{"compound": "tetragonal TaNb2W3(110) surface", "space_group": "#123", "system": "4.5 Å film", "method": "optPBE-vdW", "calculated band gap [eV]": 0.00}
{"compound": "PtNi3", "space_group": "R-3m", "method": "HISS", "calculated band gap [eV]": 0.00}
{"compound": "monoclinic Sr2GaSbP(010) surface", "space_group": "#11", "system": "8.8 Å film", "method": "HSE12", "calculated band gap [eV]": 1.38}
{"compound": "orthorhombic ordered Mg0.5Cd0.5S(010) surface", "space_group": "#33", "system": "12.2 Å film", "method": "HSE12", "calculated band gap [eV]": 3.86}
{"compound": "Zr2AgAuZn4", "space_group": "Amm2", "method": "DFT-HSE06", "calculated band gap [eV]": 0.00}
{"compound": "Cd3HgTe4", "space_group": "P3m1", "system": "(11-20) surface, 6.9 Å film", "method": "DFT-HSE06", "calculated band gap [eV]": 2.30, "experiment": "Cd0.75Hg0.25Te (alloy, F-43m): optical gap = 1.15 eV (film, electrodeposited as x = 0.72, annealed at 300 C with Hg loss, optical absorption)"}
{"compound": "tetragonal BaMg2Bi2(101) surface", "space_group": "#139", "system": "8.8 Å film", "method": "AM05", "calculated band gap [eV]": 0.81}
{"compound": "monoclinic ordered Sr0.2Ca0.8S(100) surface", "space_group": "#12", "system": "5.8 Å film", "method": "DFT-r2SCAN", "calculated band gap [eV]": 1.20}
{"compound": "PbSn4S5", "space_group": "I4", "method": "DFT-HSE06", "remark": "doubtful: the cells may differ in a second way, such as a distortion that only some of them made, so their differences needn't come from the stated change", "calculated band gap [eV]": 0.54}
{"compound": "Cs2LaAgI6", "system": "slab model of the (10-10) surface, about 7 Å thick", "method": "HSEsol", "calculated band gap [eV]": 3.57}
{"compound": "Ni2AgSi", "system": "slab model of the (110) surface, about 8 Å thick (on the ordered crystal's own axes), with Au for the outermost Ag", "method": "DFT-HSE06", "calculated band gap [eV]": 0.00}
{"compound": "CuIn4", "space_group": "P4/nbm", "method": "DFT-r2SCAN", "remark": "doubtful", "calculated band gap [eV]": 0.00}